compound	space group	method	bulk modulus K [GPa]
monoclinic Y₄Pb₇Ge	Cm, monoclinic	MACE-MPA-0 (machine-learned potential)	52